{"formula": "O6 Ru1 Sr2 Zn1", "sg": "C2/m", "xc": "SOGGA", "remark": "doubtful: it includes the strain energy of another functional's geometry", "heat of formation [eV/atom]": -1.90}
{"formula": "zinc-blende Si0.5Sn0.5", "case": "-0.75% (111) biaxial strain", "xc": "LDA", "calculated minimum direct band gap [eV]": 0.461}
{"formula": "C10H4F2O2S", "sg": "Pnma", "xc": "r2SCAN+D3(BJ)", "bulk modulus B [GPa]": 12}
{"formula": "Ag1 Au1 Br6 Cs8", "sg": "Immm", "xc": "r²SCAN", "heat of formation [eV/atom]": -1.60}
{"formula": "In1 Sn4 Sr1", "sg": "Immm", "xc": "r²SCAN", "V/N [Å³/atom]": 29.5}
{"formula": "Fe1 Ir3 Pd3", "sg": "Cm", "xc": "PBEsol", "remark": "not the ground state", "mean distance between the iridium site and the 12 closest atoms [Å]": 2.696}
{"formula": "Te3 Ti2", "sg": "R-3", "case": "-1.5% (10-10) biaxial strain", "xc": "PBEsol+DMFT", "long-time d-shell moment in the paramagnet (maximum over sites) [μB]": 0.372, "instantaneous d-shell moment (maximum over sites) [μB]": 1.652, "m*/m_band": 1.326}
{"formula": "Mg4Sb2N", "sg": "I4/mmm", "case": "on the lattice of Mg4Bi2N", "xc": "r²SCAN", "elastic constant C33 [GPa]": 87.68, "elastic constant C44 [GPa]": 17.16, "isotropic Poisson ratio (VRH)": 0.313, "longitudinal acoustic velocity (polycrystalline average) [km s⁻¹]": 4.515, "polycrystalline shear wave velocity [km s⁻¹]": 2.356, "Debye temperature derived from elastic moduli [K]": 288.0}
{"formula": "C2H8CdI2N4O2", "sg": "P21/c", "xc": "rVV10", "lowest zone-center optical phonon frequency (negative if imaginary) [cm^-1]": 22.36}
{"formula": "Cr1 Cs2 H6 Li1", "sg": "P-3m1", "case": "FM state", "xc": "r²SCAN", "calculated E_gap [eV]": 3.34}
{"formula": "Hf4 Ir3 Mo1", "sg": "I4/mmm", "xc": "HSE06", "mean density of states in a window of roughly ±0.2 eV centred on EF [states/eV per atom]": 0.287}
{"formula": "CoPt2PdGe4", "sg": "Pm", "xc": "PBEsol", "V/N [Å³/atom]": 15.2}